{"formula": "otherwise clean Ge(001)-2×1, with one Sn atom as the first atom's partner in its dimer", "case": "reaction H* + H* → H2(g) (recombinative desorption) at neighbouring atoms of two dimers in one row (Ge-H and Ge-H), 2.56 nm² cell", "xc": "rev-vdW-DF2//r²SCAN+rVV10", "remark": "not checked against measurements", "reaction energy ΔE_r to the isolated products [eV]": 0.66, "ΔE_r to the adsorbed product state, prior to desorption [eV]": 0.60, "desorption energy of the gaseous product [eV]": 0.06}
{"formula": "the reaction N2* → 2 N* on Mo(110) precovered with 10.7 F per nm²", "case": "1.12 nm² cell", "xc": "rev-vdW-DF2", "remark": "not checked against measurements; the layer rearranges into a higher form than its reference, and a lower one may exist; the layer has a lower arrangement that the search missed", "reaction energy relative to isolated adsorbed species, without coadsorbate interactions [eV]": -1.95}
{"formula": "dissociation of adsorbed BF into adsorbed B and F on Ir(211)", "xc": "optB88-vdW//rev-vdW-DF2", "remark": "not checked against measurements", "reaction energy relative to isolated adsorbed species, without coadsorbate interactions [eV]": 0.99}
{"formula": "4H-SiC(0001) with each outermost Si atom capped by a single OH", "case": "reaction O-H* + RuO4 → O-RuO3(OH)*, in-plane cell area 0.98 nm²", "xc": "rev-vdW-DF2//r²SCAN+rVV10", "remark": "not checked against measurements; on the hexagonally stacked one of this polytype's two terraces; the path was followed in a higher electronic state", "ΔE_r for forming the adsorbed products from the non-interacting reactants [eV]": 0.88}
{"formula": "the reaction star-C4* → CCC* + C* on Si-terminated IrSi(011) (axes b < a < c)", "case": "star-C4: three bare carbon atoms around a fourth", "xc": "r²SCAN+rVV10//rev-vdW-DF2", "remark": "not checked against measurements", "reaction energy relative to isolated adsorbed species, without coadsorbate interactions [eV]": 0.30}
{"formula": "the reaction cyclo[CCHCH(O)CHCH]* → cyclo[CCCH(O)CHCH]* + H* on Ru(10-11)", "xc": "optB88-vdW//rev-vdW-DF2", "remark": "not checked against measurements", "reaction energy relative to isolated adsorbed species, without coadsorbate interactions [eV]": 0.30}
{"formula": "amorphous Al2O3 with 7.2 OH per nm²", "case": "reaction C6H6O3P* + H* → C6H6 + HO3P* at a full inhibitor layer of phenylphosphonic acid (bound by PhPO3H2 + OH* → PC6H6O3* + H2O; 3.6 per nm²), 1.11 nm² cell", "xc": "ωB97M-V//r²SCAN+rVV10", "remark": "r2SCAN+rVV10 missed its lab check on layers' densities and losses; one patch of a glass that a learned potential made; the slab has a lower form", "reaction energy ΔE, products in the adsorbed state [eV]": -0.35, "energy of reaction to the separated products [eV]": 0.25, "desorption energy of the gaseous by-product [eV]": 0.60}
{"formula": "a-HfO2 (6.7 OH/nm²)", "case": "reaction O-H* + ZrCl4 → O-ZrCl3* + HCl, in-plane cell area 1.19 nm²", "xc": "HSE06-D3(BJ)//r²SCAN+rVV10", "remark": "not checked against measurements; includes a surface proton's move; one patch of a glass that a learned potential made", "ΔE_r for forming the adsorbed products from the non-interacting reactants [eV]": -2.02, "net reaction energy with reactants and products at infinite separation [eV]": -1.69, "desorption energy of the gaseous by-product [eV]": 0.33}
{"formula": "hydroxylated hexagonal La2O3(0001) (10.0 OH/nm²)", "case": "reaction O-H* + SiMe3(NMe2) → O-SiMe3* + HNMe2 (SiMe3(NMe2) = (dimethylamino)trimethylsilane), in-plane cell area 1.20 nm²", "xc": "ωB97M-V//r²SCAN+rVV10", "remark": "not checked against measurements; the slab has a lower form; the surface has many forms, and lower ones may exist", "ΔE_r for forming the adsorbed products from the non-interacting reactants [eV]": -1.78, "net reaction energy with reactants and products at infinite separation [eV]": -1.13, "desorption energy of the gaseous by-product [eV]": 0.65}
{"formula": "amorphous SiO2 with 4.1 OH per nm²", "case": "reaction nPrCOOH → C4H7O2* + H* (by O-H scission, opening one of the surface's Si-O bonds; nPrCOOH = butanoic acid), 1.45 nm² cell", "xc": "optB88-vdW//r²SCAN+rVV10", "remark": "not checked against measurements; one patch of a glass that a learned potential made; the slab has a lower form", "ΔE_r for forming the adsorbed products from the non-interacting reactants [eV]": -0.85}
{"formula": "bare TiN(100)", "case": "reaction Ru(tmm)(CO)3 → C7H5O3Ru* + H* (by C-H scission, with the H going to the surface's N; Ru(tmm)(CO)3 = tricarbonyl(trimethylenemethane)ruthenium), 1.16 nm² cell", "xc": "optB88-vdW//r²SCAN+rVV10", "remark": "not checked against measurements", "ΔE_r for forming the adsorbed products from the non-interacting reactants [eV]": 0.22}
{"formula": "a-Si3N4 with an areal density of 4.3 per nm² for NH2 and 4.3 per nm² for NH", "case": "reaction C7H5O2* + H* → PhCOOH at a full inhibitor layer of benzoic acid (bound by PhCOOH + NH2* → C7H5O2* + NH3; 4.3 per nm²), in-plane cell area 1.16 nm²", "xc": "HSE06-D3(BJ)//r²SCAN+rVV10", "remark": "r2SCAN+rVV10 missed its lab check on layers' densities and losses; its edge-sharing tetrahedra may be unusually reactive; one patch of a glass that a learned potential made; other bonds change too; the slab has a lower form", "reaction energy ΔE, products in the adsorbed state [eV]": 2.46, "energy of reaction to the separated products [eV]": 3.49, "desorption energy of the gaseous by-product [eV]": 1.03}
{"formula": "reaction MoO2Br2* + SiCl3* → MoO2Br* + SiBrCl3* on the Si-terminated Mo3Si(110) surface", "xc": "r²SCAN+rVV10//rev-vdW-DF2", "remark": "this method puts whole depositions too far uphill; an adsorbed state has a lower form, perhaps behind a barrier", "reaction energy relative to isolated adsorbed species, without coadsorbate interactions [eV]": 1.30}
{"formula": "clean silicon (001) surface with the 2×1 reconstruction", "case": "reaction SiH3Cl(g) → SiH2Cl* + H* (dissociative adsorption) at facing atoms of two dimer rows (bare Si and bare Si), A_cell = 2.36 nm²", "xc": "HSE06-D3(BJ)//r²SCAN+rVV10", "remark": "not checked against measurements; its electronic state is in doubt", "ΔE_rxn (separated reactants → product) [eV]": -1.90}
{"formula": "hydrogen transfer from adsorbed CH2CHCHC to the Si-terminated (10-11) surface of hexagonal MoSi2 to form adsorbed CHCHCHC", "xc": "optB88-vdW//rev-vdW-DF2", "remark": "not checked against measurements", "reaction energy relative to isolated adsorbed species, without coadsorbate interactions [eV]": -0.19}
{"formula": "clean GaP(110) surface", "case": "reaction Bi (adatom) + P (top layer) → Bi (top layer) + P (adatom) (an adatom's exchange into the top layer), in-plane supercell area 1.25 nm²", "xc": "rev-vdW-DF2//r²SCAN+rVV10", "remark": "not checked against measurements", "net energy change on reaction, ΔE [eV]": 1.07, "reaction energy to the product at the most stable site found [eV]": 1.02}
{"formula": "scission of surface-bound CH3C(C)(CH3)NH2 into surface-bound CH3C(CH3)NH2 and a carbon adatom on Rh(111)", "xc": "rev-vdW-DF2", "remark": "not checked against measurements", "reaction energy relative to isolated adsorbed species, without coadsorbate interactions [eV]": 0.31}
{"formula": "Cu native-oxide surrogate, Cu2O(100) with 5.6 bridging OH per square nanometer", "case": "reaction HfI4 → HfI3* + I* (with one of the surface's OH pulled off it and onto the Hf in the product's settled form), in-plane cell area 1.43 nm²", "xc": "r²SCAN+rVV10", "remark": "not checked against measurements", "energy of the adsorbed products relative to the separated reactants, with surface annealing [eV]": -2.87}
{"formula": "reaction Rh(C2H4)2(Cp)* → Rh(C2H4)2* + (Cp)* on Al/Rh-terminated RhAl(110)", "xc": "RPBE//rev-vdW-DF2", "remark": "this method puts whole depositions too far uphill", "reaction energy relative to isolated adsorbed species, without coadsorbate interactions [eV]": -0.77}
{"formula": "Si0.5Ge0.5(100)-(2×1), with one H on each dimer atom", "case": "etch step (*Si)SiH3 + H(g) → *Si• + SiH4(g) (H• breaking the last Si-Si back bond; once the site has reacted with 2 H2), at a site with one Si that starts bonded to H at 1.48, H at 1.49, H at 1.49 and Si at 2.35 Å, whose 2.35 Å bond breaks, 1.22 nm² cell", "xc": "HSE06-D3(BJ)//r²SCAN+rVV10", "remark": "not checked against measurements; may include the relief of strain in an etched pit; one random arrangement of the alloy", "reaction energy ΔE_r (free reactants → free products) [eV]": -1.09, "E(adsorbed products) − E(separated reactants) [eV]": -1.46, "desorption energy of the gas-phase product [eV]": 0.37}
{"formula": "splitting of chemisorbed SiClCH3 into adsorbed SiCH3 and a chlorine adatom on Si-terminated C54-type TiSi2(111)", "xc": "r²SCAN+rVV10//rev-vdW-DF2", "remark": "not checked against measurements", "reaction energy relative to isolated adsorbed species, without coadsorbate interactions [eV]": 0.19}
{"formula": "reaction Mo((CH3)3CNH)((CH3)3CN)(NH3)* → Mo((CH3)3CNH2)((CH3)3CN)(NH2)* on Mo/N-terminated β-Mo2N(001)", "xc": "RPBE//rev-vdW-DF2", "remark": "this method puts whole depositions too far uphill; the program warned about an electronic state", "reaction energy relative to isolated adsorbed species, without coadsorbate interactions [eV]": -0.16}
{"formula": "reaction Co(iPr-dad)2* → Co(CH3CH(CH3)NCHCNCH(CH3)CH3)(iPr-dad)* + H* on Co/Si-terminated CoSi(100)", "case": "iPr-dad: 1,4-diisopropyl-1,4-diazabutadiene", "xc": "rev-vdW-DF2", "remark": "this method puts whole depositions too far uphill; an adsorbed state has a lower form, perhaps behind a barrier", "reaction energy relative to isolated adsorbed species, without coadsorbate interactions [eV]": -2.06}
{"formula": "pristine Cu(111)", "case": "reaction Hf(NMe2)4 → C8H23HfN4* + H* (by C-H scission; Hf(NMe2)4 = tetrakis(dimethylamido)hafnium) at a full inhibitor layer of iodoethane (bound by EtI → C2H5* + I*; 2.7 per nm²), in-plane cell area 1.48 nm²", "xc": "optB88-vdW//r²SCAN+rVV10", "remark": "not checked against measurements; a product has no bond to the surface, and might desorb; the inhibitors move aside, over an unknown barrier", "ΔE_r for forming the adsorbed products from the non-interacting reactants [eV]": -0.10}